Relaxed structures from a DFT study of interstitial Si near the interface of SiO2 on Si(001) (model 3)

They can include metastable forms and reference structures, such as a clean host or a free molecule. Learned potentials proposed many of the starting structures, and made any amorphous part.

A periodic cell (H6O69Si134), relaxed in r2SCAN:
209
Lattice="10.8886 0 0 0 10.8886 0 0.5359 0.1607 30.0152" pbc="T T T"
O 2.825 8.193 0.165
O 8.324 2.706 0.255
Si 4.366 4.086 0.641
Si 1.678 7.102 0.633
Si 3.942 9.314 0.641
Si 1.28 1.252 0.706
Si 9.14 9.069 0.745
Si 7.252 1.563 0.778
Si 7.445 7.366 0.776
Si 9.435 3.764 0.87
Si 2.814 5.402 1.865
Si 2.83 0.026 1.975
Si 5.654 2.748 2.048
Si 8.31 5.508 1.976
Si 0.088 8.193 1.977
Si 5.577 8.201 1.951
Si 8.3 10.831 2.082
Si 0.053 2.594 2.18
Si 4.221 1.372 3.334
Si 1.481 4.075 3.324
Si 4.215 6.756 3.264
Si 1.448 9.559 3.346
Si 6.96 4.151 3.388
Si 9.707 6.777 3.378
Si 6.841 9.562 3.404
Si 9.625 1.247 3.512
Si 2.841 8.142 4.631
Si 2.849 2.73 4.688
Si 8.278 2.723 4.741
Si 0.151 5.418 4.734
Si 5.544 5.458 4.714
Si 8.273 8.16 4.682
Si 5.527 0.029 4.762
Si 0.134 10.833 4.812
Si 1.489 1.368 6.076
Si 6.905 1.384 6.102
Si 4.197 4.087 6.067
Si 9.662 4.063 6.083
Si 1.507 6.803 6.059
Si 6.913 6.817 6.059
Si 4.162 9.507 6.051
Si 9.619 9.484 6.103
Si 5.547 2.741 7.441
Si 11.011 2.704 7.444
Si 2.849 5.445 7.436
Si 8.273 5.435 7.397
Si 11.003 8.133 7.425
Si 5.546 8.174 7.418
Si 2.821 10.876 7.418
Si 8.275 10.887 7.439
Si 4.176 1.365 8.758
Si 9.64 1.35 8.811
Si 1.485 4.067 8.784
Si 6.928 4.094 8.787
Si 4.207 6.813 8.802
Si 9.629 6.777 8.762
Si 1.456 9.52 8.778
Si 6.893 9.539 8.788
Si 2.844 2.708 10.149
Si 10.98 5.41 10.102
Si 8.263 8.144 10.104
Si 2.824 8.181 10.141
Si 5.521 10.923 10.118
Si 8.27 2.727 10.155
Si 5.581 5.451 10.152
Si 11.002 10.867 10.161
Si 1.438 6.773 11.434
Si 1.498 1.333 11.516
Si 6.847 1.399 11.493
Si 4.217 4.083 11.494
Si 9.66 4.07 11.51
Si 6.939 6.808 11.523
Si 9.597 9.497 11.471
Si 4.174 9.583 11.491
Si 11.024 2.691 12.844
Si 2.816 5.441 12.781
Si 10.941 8.084 12.791
Si 5.545 8.222 12.798
Si 8.175 10.856 12.764
Si 5.539 2.764 12.935
Si 8.315 5.432 12.885
Si 2.846 10.899 12.942
Si 9.544 1.311 14.053
Si 4.14 6.88 14.078
Si 1.413 9.405 14.119
Si 1.55 4.043 14.175
Si 6.877 9.535 14.223
Si 6.94 4.144 14.284
Si 9.674 6.765 14.285
Si 4.2 1.41 14.356
Si 10.862 10.747 15.336
Si 5.631 5.767 15.432
Si 8.337 2.68 15.543
Si 2.772 8.127 15.544
Si 11.126 5.381 15.554
Si 8.291 8.196 15.556
Si 3.048 2.992 15.707
Si 5.593 10.926 15.677
O 1.02 0.907 16.04
Si 10.1 3.669 16.744
Si 4.3 4.574 16.84
Si 3.859 9.758 16.82
Si 1.814 6.466 16.949
Si 6.664 7.246 16.911
Si 9.445 9.7 16.86
Si 7.314 1.114 16.985
Si 0.803 2.027 17.189
O 2.321 2.615 17.189
H 2.915 10.722 17.441
O 8.391 10.836 17.409
O 3.059 5.513 17.467
O 5.226 3.623 17.826
H 9.76 4.106 18.107
Si 5.401 8.841 18.195
O 10.065 8.926 18.165
O 1.048 7.038 18.276
O 6.972 1.868 18.395
O 11.208 1.235 18.522
Si 6.447 3.331 18.872
Si 5.95 6.241 18.874
O 7.753 4.331 18.986
Si 10.612 7.637 18.988
O 9.479 6.479 19.104
O 6.059 10.013 19.138
O 5.04 7.721 19.509
Si 8.051 5.861 19.639
Si 10.971 1.332 20.112
O 5.845 3.205 20.362
O 11.078 8.202 20.442
O 9.398 1.339 20.539
O 0.749 2.721 20.573
Si 5.728 10.563 20.633
O 4.649 0.867 20.651
O 0.72 10.864 20.76
O 3.292 3.052 21.036
Si 4.736 2.393 21.199
Si 4.801 7.791 21.175
O 7.075 0.226 21.289
O 8.238 5.829 21.27
O 1.713 5.1 21.359
Si 10.922 9.52 21.367
Si 1.81 3.469 21.524
O 3.288 7.325 21.452
O 5.095 9.334 21.507
Si 8.633 0.387 21.608
O 9.333 9.813 21.558
O 5.83 6.789 21.879
Si 2.492 6.173 22.284
Si 7.154 6.024 22.448
O 5.232 2.421 22.74
O 0.7 9.251 22.808
O 1.451 2.97 23.013
O 6.817 4.556 23.009
O 8.757 1.013 23.087
O 3.601 5.327 23.116
O 1.511 6.842 23.365
O 7.706 6.981 23.622
Si 6.069 3.346 23.766
H 1.774 3.432 23.795
Si 0.724 8.121 23.957
O 10.131 7.652 24.348
Si 8.099 1.145 24.552
O 7.097 2.414 24.586
Si 3.849 5.076 24.689
O 5.056 4.026 24.824
Si 8.696 7.187 24.879
O 7.294 10.665 24.917
O 2.506 4.356 25.26
O 1.448 8.703 25.261
O 4.151 6.488 25.393
O 9.314 1.417 25.58
O 8.804 5.747 25.62
O 5.559 8.727 25.74
O 8.119 8.333 25.877
Si 6.979 9.487 25.99
H 2.93 10.626 25.963
O 0.748 2.659 26.196
Si 4.621 7.609 26.464
Si 2.225 9.445 26.469
Si 2.005 3.585 26.598
Si 10.161 2.19 26.708
O 3.317 8.371 27.05
O 9.377 3.558 27.108
Si 9.02 5.142 27.102
O 3.2 2.678 27.182
O 6.941 10.189 27.45
O 5.401 4.145 27.463
O 5.457 6.822 27.614
O 1.157 9.918 27.594
O 1.661 4.728 27.672
O 5.363 1.438 27.753
O 10.233 6.006 27.764
O 10.383 1.126 27.913
O 7.668 5.36 27.944
Si 4.591 2.838 27.985
Si 6.081 5.435 28.181
Si 6.149 0.233 28.507
Si 0.623 5.507 28.624
Si 11.048 10.698 28.603
O 9.929 9.667 29.171
O 1.422 6.725 29.308
O 5.099 10.187 29.312
H 7.686 7.317 29.357
O 7.216 0.935 29.484
O 4.342 3.142 29.562
H 2.306 2.301 29.662
O 10.948 4.445 29.689
O 5.781 5.337 29.774
O 0.938 0.26 29.943

A periodic cell (H6O69Si134, charge +1, net moment 1 μB), relaxed in r2SCAN:
209
Lattice="10.8886 0 0 0 10.8886 0 0.5359 0.1607 30.0152" pbc="T T T"
O 8.349 2.71 0.247
O 2.846 8.191 0.159
Si 4.384 4.082 0.634
Si 1.697 7.104 0.628
Si 3.964 9.309 0.639
Si 1.301 1.252 0.696
Si 9.158 9.068 0.741
Si 7.275 1.567 0.768
Si 7.463 7.365 0.767
Si 9.465 3.762 0.864
Si 2.831 5.4 1.856
Si 5.598 8.198 1.949
Si 2.854 0.032 1.964
Si 5.681 2.754 2.041
Si 8.337 5.511 1.965
Si 0.109 8.199 1.971
Si 8.32 10.833 2.073
Si 0.074 2.588 2.177
Si 4.242 1.381 3.325
Si 1.5 4.078 3.318
Si 4.233 6.755 3.256
Si 1.468 9.569 3.335
Si 6.985 4.157 3.377
Si 9.727 6.785 3.371
Si 6.86 9.567 3.397
Si 9.642 1.248 3.506
Si 2.861 8.15 4.618
Si 2.873 2.739 4.683
Si 8.3 2.732 4.731
Si 0.172 5.427 4.725
Si 5.567 5.462 4.702
Si 8.295 8.17 4.674
Si 5.548 0.038 4.752
Si 0.155 10.84 4.805
Si 1.527 6.817 6.048
Si 6.933 6.824 6.044
Si 4.18 9.517 6.037
Si 1.508 1.379 6.066
Si 6.926 1.395 6.091
Si 4.222 4.099 6.063
Si 9.682 4.074 6.071
Si 9.639 9.495 6.098
Si 0.142 2.72 7.434
Si 5.576 2.753 7.435
Si 8.295 5.449 7.383
Si 2.871 5.464 7.427
Si 0.138 8.147 7.419
Si 5.564 8.181 7.397
Si 2.842 10.888 7.405
Si 8.294 10.903 7.43
Si 4.196 1.378 8.742
Si 9.659 1.371 8.803
Si 1.504 4.088 8.769
Si 6.957 4.112 8.779
Si 4.227 6.834 8.796
Si 9.651 6.788 8.75
Si 1.478 9.539 8.771
Si 6.907 9.544 8.762
Si 2.865 2.729 10.126
Si 11.006 5.429 10.097
Si 5.603 5.467 10.138
Si 2.846 8.206 10.142
Si 8.283 8.164 10.079
Si 5.535 10.922 10.092
Si 8.304 2.755 10.156
Si 11.026 10.895 10.15
Si 6.859 1.405 11.443
Si 1.459 6.797 11.432
Si 9.617 9.518 11.441
Si 1.521 1.371 11.504
Si 4.231 4.1 11.475
Si 9.706 4.095 11.528
Si 6.96 6.832 11.496
Si 4.182 9.62 11.501
Si 8.207 10.896 12.716
Si 2.845 5.464 12.777
Si 10.964 8.126 12.775
Si 5.572 8.246 12.773
Si 5.54 2.743 12.885
Si 11.094 2.726 12.876
Si 8.339 5.471 12.865
Si 2.841 10.952 12.955
Si 9.591 1.319 14.027
Si 4.155 6.913 14.057
Si 1.397 9.465 14.13
Si 1.635 4.088 14.245
Si 6.963 4.096 14.178
Si 6.906 9.584 14.162
Si 9.701 6.812 14.265
Si 4.212 1.451 14.386
Si 5.696 5.724 15.306
Si 10.857 10.791 15.401
Si 8.373 2.705 15.46
Si 2.795 8.197 15.51
Si 8.343 8.302 15.497
Si 11.148 5.435 15.56
Si 5.605 10.924 15.636
Si 3.108 2.999 15.882
O 1.01 0.983 16.082
Si 6.579 7.403 16.648
Si 10.078 3.725 16.716
Si 4.308 4.791 16.837
Si 3.881 9.774 16.828
Si 7.253 1.222 16.879
Si 1.796 6.602 16.928
Si 9.365 9.813 16.935
Si 0.762 2.081 17.248
O 2.294 2.658 17.314
O 8.32 0.102 17.472
O 3.101 5.71 17.484
H 2.975 10.772 17.457
H 9.599 4.181 18.028
O 6.636 2.174 18.103
Si 5.523 8.909 18.108
O 1.009 7.185 18.238
O 9.902 8.97 18.247
O 5.562 4.726 18.331
O 11.117 1.268 18.548
Si 6.323 6.337 18.597
Si 10.57 7.695 19.005
Si 6.477 3.434 19.07
O 9.508 6.448 19.128
O 5.982 10.004 19.237
O 5.214 7.418 19.393
O 7.891 4.137 19.474
Si 8.204 5.741 19.792
Si 10.824 1.302 20.135
O 5.609 3.06 20.343
O 9.234 1.23 20.501
O 11.036 8.203 20.471
O 0.549 2.687 20.666
Si 5.638 10.419 20.76
O 0.614 10.857 20.777
O 4.53 0.693 20.868
O 3.122 2.857 21.145
Si 4.822 7.531 21.053
O 3.291 7.096 21.249
Si 4.586 2.251 21.31
O 1.629 4.995 21.363
O 8.327 5.975 21.384
Si 10.864 9.507 21.419
O 6.971 10.987 21.436
O 5.067 9.064 21.46
Si 1.657 3.376 21.608
O 9.27 9.754 21.631
Si 8.544 0.314 21.66
O 5.814 6.524 21.798
Si 2.456 6.083 22.223
Si 7.159 5.943 22.51
O 5.179 2.402 22.8
O 0.678 9.258 22.842
O 6.938 4.405 22.922
O 8.736 1.027 23.087
O 1.281 2.95 23.11
O 3.559 5.265 23.085
O 1.515 6.852 23.265
O 7.543 6.907 23.73
Si 6.096 3.313 23.777
H 1.694 3.373 23.872
Si 0.67 8.06 23.928
O 10.051 7.562 24.185
Si 8.114 1.125 24.576
O 7.071 2.363 24.627
Si 3.857 5.084 24.663
O 5.146 4.131 24.785
Si 8.668 7.141 24.883
O 7.341 10.625 24.919
O 2.561 4.311 25.262
O 4.121 6.525 25.319
O 1.321 8.545 25.306
O 9.34 1.418 25.575
O 8.842 5.71 25.618
O 5.592 8.712 25.734
H 2.805 10.541 25.772
O 8.161 8.308 25.888
Si 7.013 9.46 26.004
O 0.759 2.671 26.205
Si 4.616 7.607 26.426
Si 2.164 9.387 26.412
Si 2.029 3.576 26.613
Si 10.178 2.188 26.718
O 3.314 8.381 26.997
O 9.376 3.54 27.127
Si 9.03 5.125 27.115
O 3.204 2.651 27.206
O 5.407 4.113 27.448
O 6.976 10.173 27.455
O 5.425 6.785 27.566
O 1.16 9.914 27.567
O 5.377 1.411 27.742
O 1.688 4.748 27.655
O 10.237 5.991 27.777
O 10.398 1.119 27.913
O 7.66 5.365 27.919
Si 4.607 2.808 27.993
Si 6.071 5.418 28.156
Si 6.175 0.22 28.507
Si 0.644 5.506 28.624
Si 11.068 10.691 28.596
O 9.951 9.662 29.168
O 1.435 6.731 29.303
H 7.698 7.316 29.348
O 5.132 10.171 29.311
O 7.238 0.941 29.473
O 4.374 3.116 29.57
H 2.315 2.315 29.658
O 10.99 4.43 29.684
O 5.775 5.335 29.749
O 0.977 0.251 29.925

A periodic cell (H6O69Si134, charge +1, net moment 1 μB), relaxed in r2SCAN:
209
Lattice="10.8886 0 0 0 10.8886 0 0.5359 0.1607 30.0152" pbc="T T T"
O 8.351 2.688 0.239
O 2.851 8.17 0.153
Si 4.415 4.034 0.626
Si 1.715 7.071 0.624
Si 3.971 9.288 0.626
Si 1.299 1.228 0.69
Si 7.462 7.336 0.75
Si 9.162 9.039 0.727
Si 7.284 1.541 0.765
Si 9.473 3.726 0.87
Si 2.849 5.366 1.841
Si 5.597 8.172 1.936
Si 5.684 2.715 2.05
Si 8.334 5.485 1.951
Si 0.11 8.166 1.957
Si 2.852 10.896 1.953
Si 8.32 10.802 2.067
Si 0.064 2.545 2.186
Si 4.226 6.735 3.248
Si 4.226 1.356 3.323
Si 1.489 4.056 3.3
Si 1.456 9.55 3.322
Si 6.975 4.142 3.372
Si 9.713 6.766 3.36
Si 6.846 9.546 3.386
Si 9.622 1.222 3.514
Si 2.843 8.13 4.605
Si 2.849 2.718 4.672
Si 8.277 2.714 4.729
Si 0.153 5.405 4.711
Si 5.552 5.445 4.701
Si 8.275 8.149 4.665
Si 5.526 10.9 4.746
Si 0.138 10.815 4.802
Si 4.186 4.085 6.049
Si 1.498 6.805 6.032
Si 6.909 6.816 6.045
Si 4.15 9.5 6.032
Si 1.479 1.368 6.061
Si 6.891 1.383 6.083
Si 9.653 4.063 6.066
Si 9.61 9.48 6.089
Si 5.527 2.737 7.422
Si 10.994 2.708 7.429
Si 8.261 5.435 7.386
Si 2.833 5.451 7.411
Si 10.993 8.133 7.405
Si 5.531 8.171 7.399
Si 2.806 10.874 7.399
Si 8.257 10.891 7.418
Si 4.148 1.37 8.74
Si 9.616 6.788 8.744
Si 9.606 1.367 8.791
Si 1.457 4.09 8.761
Si 6.89 4.104 8.766
Si 4.181 6.819 8.782
Si 1.428 9.533 8.761
Si 6.865 9.55 8.763
Si 2.81 2.728 10.114
Si 8.226 2.745 10.133
Si 10.96 5.433 10.099
Si 5.538 5.455 10.142
Si 2.8 8.194 10.118
Si 8.239 8.16 10.068
Si 5.488 10.927 10.103
Si 10.964 10.887 10.138
Si 1.426 6.803 11.431
Si 9.551 9.52 11.444
Si 1.445 1.385 11.476
Si 6.798 1.42 11.472
Si 4.16 4.089 11.489
Si 9.596 4.11 11.483
Si 6.907 6.833 11.479
Si 4.131 9.597 11.481
Si 8.13 10.887 12.74
Si 10.954 2.736 12.804
Si 2.778 5.455 12.798
Si 10.913 8.128 12.76
Si 5.528 8.233 12.768
Si 5.475 2.764 12.929
Si 8.254 5.476 12.868
Si 2.782 10.951 12.889
Si 9.491 1.357 14.021
Si 4.162 6.879 14.068
Si 1.34 9.507 14.078
Si 1.41 4.108 14.169
Si 9.636 6.82 14.243
Si 6.814 9.588 14.197
Si 6.886 4.151 14.254
Si 4.102 1.421 14.351
Si 10.791 10.836 15.346
Si 2.741 8.192 15.383
Si 8.274 2.712 15.505
Si 5.579 5.689 15.499
Si 8.318 8.313 15.493
Si 2.866 2.999 15.646
Si 10.994 5.443 15.609
Si 5.486 10.916 15.678
O 0.89 1.02 16.093
Si 9.919 3.748 16.831
Si 4.027 4.604 16.785
Si 1.737 6.661 16.816
Si 6.789 7.214 16.785
Si 3.847 9.612 16.847
Si 7.16 1.204 16.923
Si 9.36 9.858 16.901
O 2.178 2.734 17.175
Si 0.678 2.115 17.271
O 2.938 5.691 17.371
O 8.256 10.966 17.436
H 2.937 10.508 17.612
O 4.598 3.777 18.069
H 9.356 4.232 18.122
O 1.212 7.493 18.117
O 6.639 2.062 18.225
Si 5.428 8.573 18.152
O 10.031 9.177 18.235
O 11.208 1.277 18.615
Si 5.889 3.326 18.897
Si 6.993 6.255 18.86
O 6.817 4.66 19.021
Si 10.954 8.113 19.041
O 5.937 9.81 19.104
O 5.465 7.217 19.399
O 10.033 6.889 19.581
Si 10.924 1.537 20.185
O 0.742 8.805 20.334
O 5.483 2.95 20.392
Si 8.614 6.96 20.372
O 9.341 1.411 20.524
O 0.598 2.997 20.517
Si 5.779 10.303 20.651
O 4.623 0.516 20.903
O 0.816 0.425 21.084
Si 5.079 7.416 21.066
O 7.161 10.929 21.133
O 1.935 5.057 21.222
O 3.518 7.149 21.284
Si 4.574 2.076 21.391
O 3.068 2.619 21.382
O 5.418 8.934 21.455
Si 11.177 9.84 21.492
Si 8.658 0.376 21.574
Si 1.706 3.484 21.581
O 8.599 5.857 21.584
O 9.549 9.902 21.555
O 6.014 6.336 21.777
Si 2.611 6.144 22.19
Si 7.32 5.773 22.585
O 5.257 2.242 22.847
O 0.832 9.387 22.933
O 8.65 1.013 23.047
O 1.072 3.264 23.044
O 7.067 4.238 22.967
O 3.631 5.316 23.128
O 1.545 6.911 23.114
Si 6.144 3.197 23.807
H 1.569 3.481 23.841
O 7.569 6.778 23.82
Si 0.727 8.077 23.886
O 10.077 7.62 24.082
Si 8.133 1.056 24.574
O 7.072 2.267 24.733
Si 3.914 5.046 24.689
O 5.189 4.073 24.76
Si 8.762 7.112 24.877
O 7.409 10.533 24.916
O 2.61 4.266 25.259
O 1.362 8.409 25.321
O 4.174 6.461 25.394
O 9.401 1.358 25.522
O 9.061 5.698 25.604
H 2.777 10.472 25.72
O 5.657 8.645 25.764
O 8.238 8.25 25.912
Si 7.078 9.393 26.022
O 0.798 2.615 26.157
Si 2.178 9.318 26.4
Si 4.66 7.57 26.47
Si 2.054 3.528 26.595
Si 10.217 2.138 26.674
O 3.359 8.368 27.01
O 9.425 3.494 27.096
Si 9.089 5.082 27.098
O 3.215 2.599 27.21
O 5.392 4.091 27.435
O 1.166 9.85 27.546
O 7.019 10.136 27.459
O 1.676 4.69 27.636
O 5.443 6.766 27.64
O 5.405 1.379 27.724
O 7.669 5.322 27.809
O 10.426 1.077 27.877
O 10.235 5.941 27.866
Si 4.623 2.768 27.983
Si 6.1 5.372 28.146
Si 6.198 0.187 28.495
Si 0.672 5.447 28.646
Si 11.088 10.651 28.571
O 9.961 9.641 29.158
O 1.48 6.676 29.296
H 7.698 7.277 29.331
O 5.146 10.143 29.297
O 7.246 0.916 29.472
O 4.399 3.069 29.563
H 2.315 2.324 29.681
O 11.052 4.372 29.725
O 5.86 5.249 29.747
O 1.009 0.224 29.889

A periodic cell (H6O69Si134, charge +1, net moment 1 μB), relaxed in r2SCAN:
209
Lattice="10.8886 0 0 0 10.8886 0 0.5359 0.1607 30.0152" pbc="T T T"
O 8.333 2.716 0.248
O 2.831 8.194 0.165
Si 4.379 4.069 0.647
Si 1.69 7.1 0.634
Si 3.949 9.312 0.642
Si 1.283 1.248 0.697
Si 9.141 9.067 0.733
Si 7.262 1.575 0.779
Si 7.444 7.364 0.758
Si 9.457 3.757 0.869
Si 2.82 5.396 1.858
Si 5.58 8.197 1.945
Si 2.835 0.033 1.966
Si 8.318 5.512 1.956
Si 0.088 8.196 1.966
Si 5.663 2.747 2.059
Si 8.302 10.83 2.071
Si 0.051 2.576 2.184
Si 4.215 1.379 3.331
Si 1.473 4.078 3.312
Si 4.21 6.759 3.255
Si 1.441 9.572 3.331
Si 6.963 4.167 3.378
Si 9.699 6.788 3.366
Si 6.834 9.569 3.392
Si 9.613 1.246 3.512
Si 2.83 8.152 4.612
Si 2.838 2.74 4.679
Si 8.268 2.734 4.728
Si 0.14 5.426 4.717
Si 5.539 5.469 4.704
Si 8.263 8.171 4.668
Si 5.516 0.034 4.752
Si 0.125 10.837 4.805
Si 1.489 6.82 6.037
Si 6.899 6.835 6.047
Si 4.143 9.518 6.035
Si 1.471 1.384 6.063
Si 6.887 1.402 6.086
Si 4.18 4.105 6.052
Si 9.645 4.078 6.066
Si 9.601 9.497 6.092
Si 10.988 2.723 7.428
Si 5.525 2.758 7.422
Si 8.254 5.449 7.38
Si 2.827 5.467 7.415
Si 10.985 8.146 7.408
Si 5.524 8.189 7.4
Si 2.8 10.89 7.4
Si 8.253 10.907 7.421
Si 4.148 1.386 8.733
Si 9.61 6.791 8.742
Si 9.609 1.377 8.791
Si 1.455 4.096 8.76
Si 6.894 4.12 8.766
Si 4.179 6.835 8.783
Si 1.427 9.542 8.76
Si 6.861 9.564 8.763
Si 5.486 0.057 10.096
Si 2.813 2.736 10.112
Si 8.23 2.754 10.13
Si 10.955 5.432 10.095
Si 5.543 5.473 10.137
Si 2.797 8.207 10.121
Si 8.234 8.165 10.062
Si 10.97 10.896 10.137
Si 1.422 6.801 11.42
Si 9.554 9.52 11.429
Si 1.461 1.381 11.479
Si 6.803 1.43 11.467
Si 4.171 4.101 11.473
Si 9.609 4.098 11.489
Si 6.902 6.852 11.485
Si 4.128 9.622 11.474
Si 10.914 8.13 12.745
Si 8.131 10.88 12.72
Si 10.974 2.715 12.813
Si 2.785 5.458 12.777
Si 8.259 5.476 12.85
Si 5.519 8.27 12.766
Si 5.476 2.774 12.917
Si 2.794 10.956 12.915
Si 9.518 1.297 14.01
Si 4.137 6.911 14.041
Si 1.35 9.482 14.082
Si 1.472 4.078 14.157
Si 6.888 4.157 14.231
Si 9.639 6.815 14.218
Si 6.814 9.616 14.204
Si 4.133 1.438 14.37
Si 8.298 2.691 15.43
Si 5.566 5.725 15.426
Si 2.738 8.192 15.426
Si 10.802 10.767 15.381
Si 11.048 5.441 15.525
Si 8.304 8.3 15.466
Si 5.533 0.086 15.729
Si 2.918 2.997 15.696
O 0.916 0.981 16.061
Si 9.974 3.731 16.676
Si 6.701 7.287 16.743
Si 4.088 4.629 16.757
Si 1.731 6.62 16.837
Si 3.812 9.704 16.836
Si 9.36 9.754 16.94
Si 7.286 1.236 16.962
Si 0.678 2.09 17.221
O 2.186 2.697 17.197
O 2.965 5.685 17.392
O 8.317 10.929 17.451
H 2.888 10.611 17.568
H 9.388 4.247 17.922
O 1.075 7.331 18.15
Si 5.394 8.693 18.122
O 6.987 2.182 18.281
O 9.838 8.905 18.278
O 11.122 1.254 18.538
O 6.062 4.71 18.695
Si 6.675 6.234 18.771
Si 10.699 7.751 19.044
O 5.988 9.867 19.103
Si 6.874 3.413 19.314
O 9.829 6.402 19.351
O 5.382 7.315 19.401
O 8.293 4.079 19.821
Si 8.537 5.706 20.032
Si 10.974 1.354 20.142
O 11.248 8.336 20.447
O 6.002 2.911 20.548
O 9.406 1.315 20.578
O 0.792 2.73 20.557
Si 5.771 10.357 20.643
O 4.689 0.644 20.847
O 0.795 10.945 20.822
O 3.387 2.899 21.045
Si 4.97 7.483 21.069
O 7.156 10.911 21.196
Si 4.797 2.195 21.338
O 1.812 4.995 21.33
O 3.426 7.119 21.284
O 5.256 9.02 21.419
Si 11.047 9.591 21.449
Si 1.907 3.375 21.522
Si 8.66 0.339 21.64
O 8.54 6.004 21.62
O 9.454 9.818 21.664
O 5.961 6.467 21.796
Si 2.561 6.101 22.23
Si 7.262 5.923 22.619
O 5.234 2.334 22.89
O 0.822 9.286 22.881
O 1.547 2.87 23.006
O 7.003 4.387 23.017
O 8.649 1.041 23.08
O 3.649 5.307 23.127
O 1.543 6.842 23.224
H 1.88 3.31 23.797
Si 6.134 3.29 23.846
O 7.538 6.922 23.842
Si 0.728 8.052 23.927
O 10.082 7.61 24.165
Si 8.116 1.109 24.601
O 7.097 2.359 24.734
Si 3.896 5.085 24.706
O 5.171 4.119 24.832
Si 8.73 7.173 24.925
O 7.358 10.604 24.943
O 2.581 4.307 25.257
O 1.373 8.47 25.332
O 4.139 6.514 25.39
O 9.382 1.384 25.557
O 8.944 5.733 25.633
O 5.644 8.681 25.773
H 2.788 10.527 25.761
O 8.233 8.329 25.949
Si 7.051 9.45 26.044
O 0.771 2.659 26.174
Si 2.179 9.368 26.424
Si 4.644 7.607 26.477
Si 2.028 3.573 26.6
Si 10.198 2.175 26.702
O 3.353 8.409 27.034
O 9.396 3.528 27.111
Si 9.049 5.114 27.123
O 3.192 2.648 27.215
O 5.381 4.12 27.468
O 6.986 10.181 27.483
O 1.662 4.742 27.636
O 5.434 6.791 27.633
O 1.155 9.891 27.564
O 5.366 1.412 27.745
O 10.218 5.981 27.845
O 10.418 1.118 27.908
O 7.654 5.34 27.885
Si 4.592 2.806 28.003
Si 6.077 5.405 28.178
Si 6.163 0.226 28.517
Si 0.647 5.488 28.643
Si 11.07 10.681 28.59
O 9.939 9.666 29.162
O 1.449 6.714 29.306
H 7.676 7.312 29.34
O 5.117 10.175 29.316
O 7.215 0.957 29.487
O 4.36 3.107 29.582
H 2.289 2.323 29.665
O 11.018 4.405 29.71
O 5.809 5.301 29.774
O 0.98 0.235 29.92
